DFT-r2SCAN predicts that an Ir substitutional on W in WO3 in P21/c, monoclinic has a distance from the Ir atom to its nearest neighbour, O (charge +3) of 1.77 Å, a displacement of the Ir atom from the lattice site (charge +3) of 0.18 Å, a distance from the Ir atom to its nearest neighbour, O (charge +2) of 1.79 Å, a displacement of the Ir atom from the lattice site (charge +2) of 0.16 Å, a distance from the Ir atom to its nearest neighbour, O (charge +1) of 1.79 Å and a displacement of the Ir atom from the lattice site (charge +1) of 0.15 Å.